First-principles data

Sr₄Ni₃C₅ (strontium nickel carbide) (C2/m, monoclinic) by r²SCAN → volume-specific absorption cross-section σ_abs/V of a small sphere in H₂O (400–700 nm) 19 μm²/μm³, volume-specific absorption cross-section σ_abs/V of a small sphere in H₂O (700–1350 nm) 7.6 μm²/μm³
Ca₂MgPt₄Sn₃ intermetallic (P4̄m2, tetragonal) by r²SCAN → volume-specific absorption cross-section σ_abs/V of a small sphere in H₂O (400–700 nm) 29 μm²/μm³, volume-specific absorption cross-section σ_abs/V of a small sphere in H₂O (700–1350 nm) 5.7 μm²/μm³
La₂ON (R3̄m, rhombohedral) by r²SCAN → volume-specific absorption cross-section σ_abs/V of a small sphere in H₂O (400–700 nm) 14 μm²/μm³, volume-specific absorption cross-section σ_abs/V of a small sphere in H₂O (700–1350 nm) 39 μm²/μm³
La₃Rh₄Si₄ (lanthanum rhodium silicide) (I4̄3m, cubic) by r²SCAN → volume-specific absorption cross-section σ_abs/V of a small sphere in H₂O (400–700 nm) 14 μm²/μm³, volume-specific absorption cross-section σ_abs/V of a small sphere in H₂O (700–1350 nm) 4.7 μm²/μm³
LaGa₂Al₃ intermetallic (C2/m, monoclinic) by r²SCAN → volume-specific absorption cross-section σ_abs/V of a small sphere in H₂O (400–700 nm) 10 μm²/μm³, volume-specific absorption cross-section σ_abs/V of a small sphere in H₂O (700–1350 nm) 3.1 μm²/μm³
FeCoPt (P63/mmc) by r²SCAN → volume-specific absorption cross-section σ_abs/V of a small sphere in H₂O (400–700 nm) 10 μm²/μm³, volume-specific absorption cross-section σ_abs/V of a small sphere in H₂O (700–1350 nm) 3.4 μm²/μm³
TaPd₆Cu intermetallic (P4/mmm, tetragonal) by r²SCAN → volume-specific absorption cross-section σ_abs/V of a small sphere in H₂O (400–700 nm) 9.4 μm²/μm³, volume-specific absorption cross-section σ_abs/V of a small sphere in H₂O (700–1350 nm) 3.5 μm²/μm³
TaVW14 (Cmmm) by r²SCAN → volume-specific absorption cross-section σ_abs/V of a small sphere in H₂O (400–700 nm) 11 μm²/μm³, volume-specific absorption cross-section σ_abs/V of a small sphere in H₂O (700–1350 nm) 4.5 μm²/μm³